Calculated properties

At the ωB97M-V//r2SCAN+rVV10 level, tetrakis(dimethylamido)hafnium adsorbed on a full inhibitor layer of benzenethiol (bound by PhSH + OH* → C6H5S* + H2O; 4.2 per nm²) on amorphous HfO2 with 6.7 OH per nm² (1.19 nm² cell) (remark: not checked against measurements; one patch of a glass that a learned potential made) shows an adsorption energy for molecular (undissociated) adsorption, negative if favorable of -0.83 eV.